{"compound": "La4GeBi2Se", "space_group": "#10", "method": "r2SCAN+rVV10", "reflectivity at 450 nm [%]": 35, "reflectivity at 550 nm [%]": 34, "reflectivity at 633 nm [%]": 32, "reflectivity at 650 nm [%]": 33}
{"compound": "RhCuSn4", "space_group": "I41/amd", "method": "DFT-r2SCAN", "reflectivity at 450 nm [%]": 61, "reflectivity at 550 nm [%]": 66, "reflectivity at 633 nm [%]": 67, "reflectivity at 650 nm [%]": 67}
{"compound": "TaW3", "space_group": "#71", "method": "DFT-r2SCAN", "reflectivity at 450 nm [%]": 52, "reflectivity at 550 nm [%]": 54, "reflectivity at 633 nm [%]": 58, "reflectivity at 650 nm [%]": 59}
{"compound": "Ba2CaLaSe4", "space_group": "#10", "method": "r2SCAN+rVV10", "reflectivity at 450 nm [%]": 16, "reflectivity at 550 nm [%]": 11, "reflectivity at 633 nm [%]": 8, "reflectivity at 650 nm [%]": 7}
{"compound": "Ag4Au4In3", "space_group": "#71", "method": "DFT-r2SCAN", "reflectivity at 450 nm [%]": 70, "reflectivity at 550 nm [%]": 77, "reflectivity at 633 nm [%]": 85, "reflectivity at 650 nm [%]": 86}
{"compound": "Sc3Mg2Pt3", "space_group": "#193", "method": "DFT-r2SCAN", "reflectivity at 450 nm [%]": 44, "reflectivity at 550 nm [%]": 54, "reflectivity at 633 nm [%]": 60, "reflectivity at 650 nm [%]": 61}
{"compound": "ordered Zr0.5Ti0.5Fe", "space_group": "#225", "method": "DFT-r2SCAN", "reflectivity at 450 nm [%]": 51, "reflectivity at 550 nm [%]": 52, "reflectivity at 633 nm [%]": 50, "reflectivity at 650 nm [%]": 50}
{"compound": "LaY2S3", "space_group": "P-3m1", "method": "DFT-r2SCAN", "reflectivity at 450 nm [%]": 29, "reflectivity at 550 nm [%]": 59, "reflectivity at 633 nm [%]": 77, "reflectivity at 650 nm [%]": 80}